I transfer from adsorbed Al(acac)I to the Al/Sc-terminated Al3Sc(111) surface to leave adsorbed Al(acac), acac: acetylacetonate; rev-vdW-DF2; Al-I distance in the transition state (breaking bond) 3.14 Å; magnitude of the transition state's imaginary frequency (rigid slab) 19 cm-1; net Bader charge on the adsorbate in the transition state -0.73 e; zero-point correction to the forward barrier 0.02 eV